Computed values

According to DFT-LDA, the (111) facet of fcc cobalt metal (6.1 Å thick) has a near-Fermi-level density of states (DOS, window half-width ≈ 0.2 eV) of 1.381 states/eV per atom, a DOS spin polarization near E_F of -77.14 % and a largest single-site spin moment (m_max) of 1.704 Bohr magnetons.